CdPtGe (Pnma, orthorhombic) | PET-OMAD-S (machine-learned potential) (remark: doubtful: it relaxed to a cell whose proportions differ from the given one's by over 8%) | elastic-constant Debye temperature TD: 197.0 K
RhPt3In (Cmcm, orthorhombic) | DFT-PBEsol | elastic-constant Debye temperature TD: 280.8 K